First-principles data

cubic ordered SrHf₀.₅Ti₀.₅O₃ in Fm-3m by PW91 (remark: doubtful: the cell and its end members may not have kept one structure) => energy of mixing from SrTiO3 and SrHfO3 in the Pm-3m structure 4.528 meV/atom